Computed values

CuAg (space group P4/mmm), -1% uniaxial strain along [100] / EAM (force field) / volume 14.6 Å3/atom
ZrAl<sub>4</sub>GeS<sub>10</sub> (space group Amm2), -1% biaxial strain in the (100) plane / PBEsol / m<sub>h</sub>* (harmonic average over directions) 0.531 m_e / ΔE vs. the undeformed cell 1.833 meV per atom / average of the two in-plane principal stresses (tension taken as positive) -1.348 GPa
Ga<sub>3</sub>In<sub>2</sub>P<sub>4</sub>Sb (space group Cm), +2.4% uniaxial strain along [010] / GAM / m<sub>h</sub>* (harmonic average over directions) 0.192 m_e
NiZrSi<sub>2</sub> (space group Cmcm) / r2SCAN / Debye characteristic temperature from elastic data 497.9 K
AlZnV<sub>4</sub>C<sub>2</sub> (space group P-6m2), +1% uniaxial strain along [1-100] / LDA / theoretical VBM–CBM gap 0.00 eV
IrOsLa<sub>2</sub>Si<sub>4</sub> (space group Amm2) / vdW-DF-C09 / theoretical VBM–CBM gap 0.00 eV
ilmenite-type magnesium metagermanate, -1.5% uniaxial strain along [1-100], other dimensions held / HSE06 (remark: doubtful) / m<sub>h</sub>* (harmonic average over directions) 1.435 m_e
Pb8Si7C (space group R3m) / PET-OMat-S (machine-learned potential) (remark: without LO-TO splitting) / highest-frequency Γ mode without LO–TO splitting 429 cm-1